formula; space group; case; theory; remark; heat of formation [eV atom⁻¹]; expt.
Ga2Al2NAsP2; Pm; -; PET-MAD-S 1.6 (machine-learned potential); -; -0.46; -
ordered Mo0.5W0.5Se2; C2/m; 2D slab, 1 monolayer; MACE-MPA-0+D3(BJ) (machine-learned potential); -; -0.56; -
Sn4Ni5Co3V4; P-43m; -; SCAN; doubtful: it includes the strain energy of another functional's geometry; -0.14; -
BiSnSbTe4; R3m; 2D slab, 1 monolayer; rev-vdW-DF2; -; -0.16; -
TiSi2O6; C2; -; MACE-MPA-0 (machine-learned potential); -; -3.03; -
ReMoS4; C2/m; 2D slab, 1 monolayer; PBE+D3(BJ); -; -0.60; -
Al6CoRhRu4; P4mm; -; PBE; doubtful: it includes the strain energy of another functional's geometry; -0.71; -
TiGeO4; Cmmm; -; PBEsol; -; -2.43; -
CrMn2GaN; Pmm2; -; PBE; doubtful: it includes the strain energy of another functional's geometry; -0.25; -
TaNbSb2O10; P1; -; PBEsol; doubtful: it includes the strain energy of another functional's geometry; -2.08; -
ZrN; P63/mmc; -; r2SCAN; doubtful: it includes the strain energy of another functional's geometry; -1.90; ZrN (cubic, Fm-3m): formation enthalpy -368.2 kJ/mol (298 K)
Al5Mn2; P4/mbm; -; PBE; -; -0.20; -
Sn3S5Se; R3; -; rSCAN; doubtful: it includes the strain energy of another functional's geometry; -0.49; -
TiHf3La4O14; R-3m; -; PBEsol; -; -3.62; -
Mo2MgCdO8; P2; -; LDA; -; -2.37; -
AgRhBaAs2; I-4m2; -; PBEsol; doubtful: it includes the strain energy of another functional's geometry; -0.45; -
MnRh2Pd2In; Pm; -; PBEsol; -; -0.22; -
AlScSe3; P3m1; -; rSCAN; doubtful: it includes the strain energy of another functional's geometry; -1.48; -
CsK2RbN2O16Br2; C222; -; vdW-DF; -; -0.46; -
TiHfS2Se2; Pm; 2D slab, 1 monolayer; r2SCAN+rVV10; doubtful: it includes the strain energy of another functional's geometry; -1.49; -
Ga4Al4CaBa; Cmmm; -; rSCAN; doubtful: it includes the strain energy of another functional's geometry; -0.39; -
BiSbTe3; R3m; 2D slab, 1 monolayer; PET-OMAD-S+D3(BJ) (machine-learned potential); -; -0.02; -
delta-WN; -; -; PBEsol; doubtful: it includes the strain energy of another functional's geometry; -0.29; formation enthalpy -24.5 kJ/mol (δ, WC-type, 298 K)
Sn4S3O; -; 2D slab; PBEsol; -; -0.57; -
GaIn4P2As3; Imm2; -; PBE+D3(BJ); -; -0.21; -
NbZrC2; R-3m; -; PET-MAD-S 1.6 (machine-learned potential); -; -0.89; -
ordered MnGa0.5Al0.5; Pmmm; -; PW91; doubtful: it includes the strain energy of another functional's geometry; -0.21; -
HfRb2I5Cl; I4mm; -; PBE; -; -1.45; -
Sn2ZnNi; P-3m1; -; LDA; -; -0.11; -
Mg3ZnSi4N8; P1; -; MACE-MPA-0 (machine-learned potential); -; -1.14; -
GeSiO4; I41/amd; -; r2SCAN; -; -2.06; -
Ga3PAs2; Imm2; -; revPBE+D3(BJ); doubtful: it includes the strain energy of another functional's geometry; -0.30; -